HISS gives RbLiSnCl6 (P312) (at 2 GPa) a calculated E_g^dir of 5.183 eV. MACE-MPA-0 (machine-learned potential) predicts that LiLuPtSn (F-43m, no. 216) has a ΔH_f of -0.9 eV/atom. HSE06 hybrid DFT gives In2Al4AsP3Sb2 (C2, no. 5) a V/N of 25 A^3/atom. r2SCAN meta-GGA predicts that Ba3Mn2S6 (I4/mmm, no. 139) has a ΔH_f of -1.8 eV/atom.